{"compound": "*CH3CH2I → *CH2CH2I + *H on CH2CHCH2*-precovered Ru(0001), 2.9 CH2CHCH2* nm⁻²", "system": "simulation cell of 1.02 nm² in the surface plane", "method": "harmonic transition-state theory on rev-vdW-DF2", "remark": "this method missed its lab check on clean surfaces' barriers; any barrier to entering the layer is left out", "log10 of the reaction probability per collision from the gas (300 °C, if the layer doesn't block it)": -1.1}
{"compound": "the reaction Rh(cod)(Cp)* → Rh(cyclo[CH2CH2CHCHCH2CHCHCH])(Cp)* + H* on Rh(211) precovered with 1.1 (Cp) per nm²", "system": "1.78 nm² cell, cod: 1,5-cyclooctadiene", "method": "harmonic transition-state theory on RPBE//rev-vdW-DF2", "remark": "may be too fast, as any rise to the separated fragments isn't counted", "log10 of the reaction probability per collision from the gas (300 °C, if the layer doesn't block it)": -21.6}
{"compound": "the reaction SiHCl3* → SiHCl2* + Cl* on Si-terminated NiSi2(111) precovered with 7.8 CO per nm²", "system": "1.15 nm² cell", "method": "harmonic transition-state theory on rev-vdW-DF2", "remark": "this method missed its lab check on clean surfaces' barriers; the layer has a lower arrangement that the search missed; the surface itself rearranges; counts from the reactant's rearranged layer; the top may be too high, as its layer is in a higher form than the reactant's; the layer is metastable; the barrier may be too low, as DFT didn't follow the whole path", "log10 of the reaction probability per collision from the gas (300 °C, if the layer doesn't block it)": -18.4}
{"compound": "elementary step *SiHCl3 → *SiCl3 + *H on Si-terminated C54-TiSi2(111) in the presence of 1.7 preadsorbed C6H6 per nm²", "system": "simulation cell of 1.82 nm² in the surface plane", "method": "harmonic transition-state theory on r²SCAN+rVV10//rev-vdW-DF2", "remark": "the same calculation in rev-vdW-DF2 missed its lab check on clean surfaces' barriers; any barrier to entering the layer is left out; no saddle, as the path falls straight to the products; may be too fast, as any rise to the separated fragments isn't counted", "log10 of the reaction probability per collision from the gas (300 °C, if the layer doesn't block it)": -0.3}
{"compound": "reaction Co(CH2CHCH2)(CO)3* → Co(CO)3* + CH2CHCH2* on Co/Si-terminated CoSi(100) precovered with 5.1 CH3 per nm²", "system": "simulation cell of 1.56 nm² in the surface plane", "method": "harmonic transition-state theory on RPBE//rev-vdW-DF2", "remark": "the barrier may be too high, as the path starts above the reactants' lowest state; may be too fast, as any rise to the separated fragments isn't counted", "log10 of the reaction probability per collision from the gas (300 °C, if the layer doesn't block it)": -30.9}
{"compound": "decomposition of SiH4* to SiH3* + H* over silicon-terminated NbSi2(10-12) with preadsorbed iodine (5.2 atoms/nm²)", "system": "simulation cell of 1.53 nm² in the surface plane", "method": "harmonic transition-state theory on r²SCAN+rVV10//rev-vdW-DF2", "remark": "the same calculation in rev-vdW-DF2 missed its lab check on clean surfaces' barriers; the surface itself rearranges; the layer rearranges into a higher form than its reference, and a lower one may exist", "log10 of the reaction probability per collision from the gas (300 °C, if the layer doesn't block it)": -1.6}
{"compound": "surface step Mo(acac)3* → Mo(acac)2* + acac* on a slab of Mo(110) carrying 8.0 preadsorbed CO per nm²", "system": "1.75 nm² cell, acac: acetylacetonate", "method": "harmonic transition-state theory on RPBE//rev-vdW-DF2", "remark": "a lower path may have been missed; any barrier to entering the layer is left out; may be too fast, as any rise to the separated fragments isn't counted", "log10 of the reaction probability per collision from the gas (300 °C, if the layer doesn't block it)": -39.8}
{"compound": "elementary step Ni(CO)4* → Ni(CO)3* + CO* on NiAl(110) (Al/Ni termination) precovered with 4.3 CO per nm²", "system": "simulation cell of 0.94 nm² in the surface plane", "method": "harmonic transition-state theory on RPBE//rev-vdW-DF2", "remark": "any barrier to entering the layer is left out; may be too fast, as any rise to the separated fragments isn't counted", "log10 of the reaction probability per collision from the gas (300 °C, if the layer doesn't block it)": -9.4}